DFT results

| crystal | system | functional | remark | core-level Al 2p3/2 binding energy (from the vacuum level of the adsorbate-free surface, calibrated to one measured line) [eV] |
|---|---|---|---|---|
| AlN(0001), with three F for every four top Al atoms | surface Al atom (bonded to 3 N, and to C of the adsorbate; 1.8 Å below the adsorbate-free surface's top heavy atom) beside intact adsorbed CO, coverage 1.00 per nm² | PBEsol ΔSCF on r2SCAN+rVV10 geometries | its lab check passed, but had no case like this; the slab has an unscreened polarization field; the slab's own field lowers the top's lines by roughly 0.55 eV against the substrate's; its calibration, in a metal, may not carry over; a bond of the surface opens | 80.30 |
| hydroxylated α-Al2O3(0001), with 15.3 bridging OH per nm² | Al atom (in AlHO; bonded to O, and to 3 O of the surface) of the adsorbed product of the step (O)2AlCl* + H2O → (O)2Al(OH)* + HCl (earlier: AlCl3 monomer binds at O-H and loses Cl as HCl, then the grafted group loses Cl as HCl to another O-H), coverage 0.73 per nm² | r2SCAN ΔSCF on r2SCAN+rVV10 geometries | its lab check passed, but had no case like this; its calibration, in a metal, may not carry over; the product may have lower forms | 77.48 |